Simulation summary

monoclinic HfO2 [P21/c], vacancy of Hf next to interstitial Li
functional: hybrid DFT (HSE06)
remark: the atom fills the vacancy; shallow levels aren't counted
lowest stable charge state q_min: -3 e